crystal	space group	case	functional	computed bandgap energy [eV]
Cr4NiGa3	P-4m2	-	r2SCAN	0.00
Ta4N	P21/c	-	r2SCAN	0.00
MnNb2N3	C2/m	-	r2SCAN	0.00
MgIn2Te4	I-4	-	HSE06	2.03
MgCd2FeSn2O8	P2221	-	r²SCAN+U	0.25
Al3P3N8	P4332	-	HSE06	4.28
MgC	R-3m	-	r²SCAN+rVV10	0.00
Hf3Te5	C2/m	without spin polarization	r²SCAN+rVV10	0.00
Sc2Te2Se	C2/c	-	r²SCAN+rVV10	0.35
Rb3PdO2	P41212	-	HSE06	1.68
La2CuTiO6	P2/c	-	HSE06	2.47
BaC2	I4/mcm	-	DD-r²SCANH with spin-orbit coupling	3.89